Crystal	Symmetry	System	Functional	Result	experiment
Li2Au4S3	I-42m	-	DFT-r2SCAN	calculated density 8.13 g/cm³; E_compound − E_competing phases 8 meV/atom; atomisation energy per atom 3.44 eV per atom	-
CuTaTe2Se	Pnma, No. 62	-	r²SCAN+D4	formation energy -0.41 eV per atom	-
BiCuSeCl2	Pnma, No. 62	-	r²SCAN+rVV10	cell volume per atom 22.9 Å³/atom	-
CdIn2SeS3	Imm2, No. 44	-	DFT-r2SCAN	magnetization M 0.00 μB per atom	-
ZnGeO3	Aem2, No. 39	-	DFT-r2SCAN	magnetization M 0.00 μB per atom	-
CaC2-type BaC2	-	-	diffusion Monte Carlo on cohesion (with LDA's fixed nodes)	cohesive energy E_coh from diffusion quantum Monte Carlo 5.80 eV per atom	-
Cs5Pb3F15	P63mc, No. 186	-	r²SCAN+rVV10	cell volume per atom 20.3 Å³/atom	-
La8Sb3I8	P-3m1, No. 164	-	DFT-r2SCAN	cell volume per atom 41.8 Å³/atom	-
TlMnZrF7	Cmcm, No. 63	-	DFT-PBE	formation energy -2.96 eV per atom	-
LiYPtGe	F-43m, No. 216	-	DFT-PBE	cell volume per atom 17.5 Å³/atom	-
Cu2MnIn	Fm-3m, No. 225	-	DFT-r2SCAN	site magnetic moment (max.) 3.98 μB; μ0M 0.80 T; magnitude of the spin polarization at the Fermi level 23 %; energetic preference for ferromagnetism over the lowest-lying alternative ordering 54 meV per magnetic atom	saturation magnetisation 0.77 T (low temperature, T to 0 K)
W2Ir3B5	Imm2, No. 44	-	DFT-r2SCAN	magnetization M 0.00 μB per atom	-
BaSiO2S	P212121, No. 19	-	DFT-HSE06	theoretical direct band gap 5.49 eV	-
AgAlTe2	I-42d	(110) surface	DFT-r2SCAN	ionisation potential from a semi-local functional 5.35 eV; semilocal EA 3.53 eV	-
K2Lu2MnO5	R3m, No. 160	-	DFT-r2SCAN	calculated density 6.34 g/cm³; E_compound − E_competing phases 4 meV/atom; atomisation energy per atom 5.57 eV per atom	-
RbInSb2	I-42d, No. 122	-	r²SCAN+rVV10	calculated density 4.81 g/cm³; atomisation energy per atom 2.67 eV per atom	-
scheelite-type NaTcO4	I41/a, No. 88	-	DFT-HSE06	theoretical band gap 4.21 eV	-
BiUTaO6	Pc, No. 7	-	DFT-r2SCAN	cell volume per atom 13.6 Å³/atom	-
CoHf(BO3)2	R-3, No. 148	double counting: following, kelvin: 1200	PBEsol+DMFT at 1200 K, paramagnetic	Eg (DMFT, paramagnetic) 4.8 eV; largest dynamically screened local magnetic moment along a single axis in the paramagnetic phase (DMFT) 2.9 μB; maximum instantaneous local moment along a single axis (DMFT) 2.91 μB	-
Fe2CoRh	F-43m, No. 216	-	DFT-PBE	formation energy 0.04 eV per atom	-
Rh2CrGe	Fm-3m	-	DFT-PBE	cell volume per atom 14.0 Å³/atom	-
HfNiAl	Pnma, No. 62	-	DFT-r2SCAN	magnetization M 0.00 μB per atom	-
RbAlTe2	I4/mcm	-	DFT-PBE	magnetization M 0.00 μB per atom	-
Ge2H2O3	Fd-3m, No. 227	-	r²SCAN+D4	cell volume per atom 12.0 Å³/atom	-
Cs2CdIBr3	P4/nmm, No. 129	-	DFT-r2SCAN	magnetization M 0.00 μB per atom	-
NiGeSe	Pca21, No. 29	-	DFT-r2SCAN	formation energy -0.30 eV per atom	-
BaPbP2Se6	P-1	-	r²SCAN+rVV10	magnetization M 0.00 μB per atom	-
BPO4	C2221, No. 20	-	DFT-r2SCAN	magnetization M 0.00 μB per atom	-
Ca3Th2Ti2N6	I4/mmm	-	DFT-r2SCAN	theoretical band gap 0.00 eV	-
Na2ThN2	P-3m1, No. 164	-	DFT-HSE06	theoretical band gap 2.79 eV	-
RbNa2BO3	Pmmn, No. 59	-	DFT-HSE06	theoretical band gap 4.61 eV	-
Hf2NiBe3	R-3m, No. 166	-	DFT-r2SCAN	bulk elastic modulus 130 GPa	-